Calculations on orthorhombic CsCaI3 in Pnma with r2SCAN+rVV10 yield a hole effective mass along b of 1.7 m0, a m<sub>h</sub>* (∥ c) of 2.9 m0 and a m<sub>h</sub>* (∥ a) of 3.3 m0. With r2SCAN, we obtain for Ga<sub>4</sub>SnS<sub>7</sub> in Pmn2<sub>1</sub>, orthorhombic a m<sub>h</sub>* (∥ c) of 1.8 m0, a m<sub>h</sub>* (∥ a) of 3.8 m0 and a hole effective mass along b of 20 m0. With r2SCAN+rVV10, we obtain for C<sub>2</sub>H<sub>10</sub>N<sub>2</sub>Nd<sub>2</sub>O<sub>16</sub>S<sub>4</sub> in P-1, triclinic a hole effective mass at 16° from the a axis of 6.7 m0, a hole effective mass at 16 degrees from the direction perpendicular to the ab plane of 23 m0 and an effective mass of holes at 7° to the ac-plane normal of 38 m0. Calculations on SrB<sub>2</sub>C<sub>2</sub> in I4/mcm, tetragonal with r2SCAN yield an effective mass of holes in the a–b plane of 0.44 m0 and a m<sub>h</sub>* (∥ c) of 1.1 m0. With r2SCAN, we obtain for KBaAmO<sub>4</sub> in I4mm, tetragonal an effective mass of holes in the a–b plane of 6.8 m0 and a m<sub>h</sub>* (∥ c) of 9.4 m0. Calculations on Mn(H2PO2)2 in R-3 with r2SCAN yield a m<sub>h</sub>* (∥ c) of 36 m0. Calculations on CuMgP4O12 in C2/c with r2SCAN yield a hole effective mass m<sub>h</sub>* at 4° from [001] of 5.6 m0, a hole effective mass along b of 8.1 m0 and an effective mass of holes at 4° to the bc-plane normal of 47 m0. Calculations on C<sub>6</sub>H<sub>14</sub>N<sub>8</sub>O<sub>10</sub>S in C2/c, monoclinic with r2SCAN+rVV10 yield a hole effective mass along b of 2.1 m0 and a m<sub>h</sub>* (∥ a) of 5.8 m0. Calculations on NaRuBr6 in P42/m with r2SCAN+rVV10 yield an effective mass of holes in the a–b plane of 8.7 m0 and a m<sub>h</sub>* (∥ c) of 2.8 m0. Calculations on C<sub>12</sub>H<sub>18</sub>Co<sub>3</sub>N<sub>4</sub>O<sub>18</sub> in P-1, triclinic with r2SCAN+U+rVV10 yield a hole effective mass m<sub>h</sub>* at 8° to the [01−1] axis of 5.8 m0 and a hole effective mass m<sub>h</sub>* at 10° to the [011] axis of 15 m0. Calculations on PbSmInBr<sub>6</sub> in P-31c, trigonal with r2SCAN+rVV10 yield an effective mass of holes in the a–b plane of 1.0 m0 and a m<sub>h</sub>* (∥ c) of 5.7 m0. Calculations on FeWO4 in Cmmm with r2SCAN+U yield a m<sub>h</sub>* (∥ c) of 0.64 m0 and a hole effective mass along b of 0.69 m0.